formula; system; theory; remark; quadrupole coupling C_Q of ¹⁷O [MHz]; field-gradient asymmetry η
amorphous InGaZnO4 cooled from the melt at 270 K/ps; "O atom (bonded to 2 In and 1 Ga; 2.39 Å from the defect) at interstitial H (charge -1; as H on metal; nearest metals Ga at 1.6 Å, Ga at 2.0 Å, In at 2.6 Å, Zn at 3.5 Å and Zn at 3.5 Å)"; r2SCAN; "such values missed their lab check; a learned potential made the glass; usually not the lowest form at this charge"; 5.76; 0.41